Simulation summary

Within TASK, V_O + S near the interface of a-HfO2 on a-In2O3 (0.6 Å into the amorphous In2O3 from interface 1) (remark: one site in one model; the glass itself may hold the carrier; the passivant doesn't stay bonded at the defect; includes a wider rearrangement of the stack; the same calculation in HSE06 missed its lab check) is found to have a thermodynamic charge-state transition energy (+4/+2) measured from the valence band top of amorphous In2O3 of 0.97 eV.